pristine (001) facet of m-HfO2, N atom (bonded to 2 C and Si) of intact adsorbed SiMe2(NMe2)2, at a coverage of 0.95/nm²; r2SCAN+rVV10 (remark: the surface is metastable, as it has a lower form; a bond of the surface opens); distance from N to its nearest bonded C neighbour: 1.45 Å; largest bond length d(N–C): 1.46 Å; r(N-Si): 1.71 Å; perpendicular height above the outermost heavy atom of the adsorbate-free substrate: 2.5 Å